Computed values

According to PBE+D3(BJ), a neutral vacant selenium site (Vac_Se) (site 2 of 3) in WNbSe₃Te in #156 (24-atom cell) has an average outward displacement of the defect's nearest neighbors of 0.166 angstrom and a largest displacement of a host atom of 0.200 angstrom.
At the PET-OMat-S+D3(BJ) (machine-learned potential) level, a lead substitutional on aluminum (Pb_Al) in ordered ScGa₀.₅Al₀.₅O₃ in #146 (1 in 4) shows an energy of substitution of 6.9 eV.